Calculated properties

(100) surface of HfF4 with one extra HfF4 unit, added Hf atom (originally bonded to 6 F) carrying 3 C2H5 (the surface has 3 F fewer), 1.52 nm² surface cell by r2SCAN+rVV10 -> Bader charge of the Hf atom 2.33 e, total Bader charge of the ligands -1.46 e, outward displacement of the Hf atom 0.95 Å, length of the Hf atom's shortest bond to the surface 2.19 Å, number of the Hf atom's remaining bonds to the surface 2
F-covered monoclinic HfO2(-111), 18.3 F atoms/nm², top Hf atom (originally bonded to 6 F; already out on the surface, 6.3 Å from its lattice site) carrying 3 acnac (the surface has 3 F fewer; acnac = 4-iminopent-2-en-2-olate), 1.31 nm² supercell with the surface rebuilt by r2SCAN+rVV10 (remark: crowded by its periodic images; includes a rearrangement of the surface; the surface has many rebuilt forms, and lower ones may exist; the surface is metastable, as it has a lower form) -> Bader charge of the Hf atom 2.75 e, total Bader charge of the ligands -1.70 e, outward displacement of the Hf atom 0.07 Å, length of the Hf atom's shortest bond to the surface 2.17 Å, number of the Hf atom's remaining bonds to the surface 2